crystal & symmetry & system & functional & remark & result \\
\hline
Hf5 In1 Ru4 & P4/mmm, tetragonal & - & DFT (r2SCAN) & - & D(E) averaged from about 0.2 eV below to about 0.2 eV above E$_F$ 0.389 states/eV per atom \\
Co1 Mo1 Ta1 Ti1(110) slab & F$\bar{4}$3m, cubic & 4.3 Å film & N12 & doubtful: it includes the strain energy of another functional's geometry & γ$_{surf}$ 2.55 J m⁻² \\
AuAg4In & Cmmm & (100) surface, 8.2 Å film & HSE12 & doubtful: it includes the strain energy of another functional's geometry & γ$_{surf}$ 0.88 J m⁻² \\
CoPd2 & Immm & (001) surface, 12.1 Å film & PBEsol+DMFT & - & long-time d-shell moment in the paramagnet (maximum over sites) 1.930 μB; maximum short-time (τ = 0) d-shell moment 2.019 μB \\
CaLa5S8 & I-4 & - & PBEsol+U & - & D(E) averaged from about 0.4 eV below to about 0.4 eV above E$_F$ 0.512 states/eV per atom \\
InGa2AsSb2 & Cm & (010) surface, 6.5 Å film & hybrid DFT (HSE06) & - & calculated smallest direct gap 1.158 eV \\
Hf3 N1 Ti1 & Amm2, orthorhombic & - & r2SCAN-L & - & D(E) averaged from about 0.4 eV below to about 0.4 eV above E$_F$ 0.699 states/eV per atom \\
Sc3 Si2 Sn3 & P$\bar{6}$2m, hexagonal & - & DFT (r2SCAN) & - & enthalpy of formation -0.47 eV per atom \\
Ca2 Pd1 Zn7 & P$\bar{4}$m2, tetragonal & - & hybrid DFT (HSE06) & doubtful & D(E) averaged from about 0.4 eV below to about 0.4 eV above E$_F$ 0.318 states/eV per atom \\
Ag10 Cu1 Pd7 & Cm, monoclinic & middle pair & HISS & doubtful: it includes the strain energy of another functional's geometry & pair interaction energy E$_{int}$ (negative values indicate attraction) 0.107 eV \\
wolframite-type indium tantalate & - & La substituting for Ta ($\mathrm{La_{Ta}}$), 1 in 4 & hybrid DFT (HSE06) & doubtful: this method may have relaxed the cell to another structure than the given one & calculated width of the largest electronic gap close to E$_F$ 2.680 eV; calculated gap between the highest occupied and lowest unoccupied levels 1.978 eV; highest spin moment of any atom 0.538 μB \\
Al1 Pt5(10$\bar{1}$0) slab & P$\bar{6}$2m, hexagonal & 8.3 Å film & DFT (PBEsol) & - & calculated E$_{gap}$ 0.00 eV \\
yttrium hexaboride & Pm$\bar{3}$m, cubic & Ti substituting for Y ($\mathrm{Ti_{Y}}$), 1 in 8 & hybrid DFT (HSE06) & - & D(E) averaged from about 0.4 eV below to about 0.4 eV above E$_F$ 0.108 states/eV per atom \\
Ir1 Ru1 Y4 & C2/c, monoclinic & Ta substituting for Y ($\mathrm{Ta_{Y}}$) (12-fold site), 1 in 16 & r2SCAN+SOC & - & D(E) averaged from about 0.4 eV below to about 0.4 eV above E$_F$ 0.777 states/eV per atom \\
WMoPt4 & P4/mmm & (110) surface, 5.8 Å film & DFT (PBEsol) & - & calculated E$_{gap}$ 0.00 eV \\
N4 Sc1 Zr4(001) slab & I4/m, tetragonal & 9.1 Å film & DFT (PBEsol) & - & γ$_{surf}$ 1.62 J m⁻² \\